First-principles data

formula & symmetry & case & functional & remark & result & expt. \\
\hline
Na2YAgBr6 & R3 & - & LDA & - & CBM effective mass 0.37 m_0 & - \\
Ir2Si & Fm-3m & - & PBEsol & without LO-TO splitting & highest-frequency Γ mode without LO–TO splitting 390 cm-1 & - \\
Mg3Y3PtSi2 & P-62m & - & HSE12s & - & calculated E$_{gap}$ 0.00 eV & - \\
KICl & Cm, No. 8 & - & HSE06 & - & bulk modulus B 8 GPa & - \\
In$_3$AlSe$_6$ & R3, No. 146 & -0.75% (0001) biaxial strain & r2SCAN & - & strain along the (0001) plane normal 0.599 % & - \\
Ba$_2$PSbO$_6$ & Fm$\bar{3}$m, No. 225 & - & PBEsol & without LO-TO splitting & highest-frequency Γ mode without LO–TO splitting 691 cm-1 & - \\
Sr2CuAl & R3m & - & MACE-MPA-0 (machine-learned potential) & - & C$_{44}$ 7.79 GPa; Poisson's ratio from the Hill-averaged bulk and shear moduli 0.288; longitudinal wave speed c$_L$ in a polycrystal 3.153 km/s; v$_t$ (polycrystal) 1.722 km/s; θ$_D$ from the mean sound velocity 176.2 K & - \\
TaCu$_2$ & I4/mmm, No. 139 & - & PBEsol & - & mean atomic volume 13.5 Å³ per atom & - \\
LaYGaAl & F-43m & - & PBEsol & - & frequency of the lowest Γ-point optical mode (negative values denote imaginary frequencies) 137.2 cm-1; e-ph coupling constant 0.258; electron MFP at room temperature 10.58 nm & - \\
ScZnPO & P4/nmm & - & AM05 & - & ΔE$_f$ -1.71 eV atom⁻¹ & - \\
K2TaNbO6 & R3 & - & r2SCAN & - & average high-frequency dielectric constant 3.474; zero-frequency electronic refractive index (directional average) 1.864; birefringence (n$_e$ − n$_o$) -0.287 & KTa0.5Nb0.5O3 (alloy): refractive index = 2.275 (film, at 488 nm) \\
Zr$_2$CuZn$_6$ & P6/mmm, No. 191 & - & SG4 & - & ΔE$_f$ -0.17 eV atom⁻¹ & - \\